{"formula": "monoclinic C5H9N3O", "sg": "P21/c, no. 14", "xc": "HSE06 hybrid DFT", "computed direct band gap [eV]": 5.48, "computed E_gap with SO coupling [eV]": 5.48}
{"formula": "orthorhombic Cs2RbOCl", "sg": "Cmcm, no. 63", "xc": "HSE06 hybrid DFT", "computed direct band gap [eV]": 2.53, "computed E_gap with SO coupling [eV]": 2.45}
{"formula": "CaPbBi2O6", "sg": "R3", "xc": "HSE06 hybrid DFT", "computed direct band gap [eV]": 3.51, "computed E_gap with SO coupling [eV]": 3.25, "computed minimum vertical band gap in the presence of SOC [eV]": 3.32}
{"formula": "orthorhombic AgVO3·H2O", "sg": "Pnma, no. 62", "xc": "HSE06 hybrid DFT", "computed direct band gap [eV]": 3.42, "computed E_gap with SO coupling [eV]": 3.30}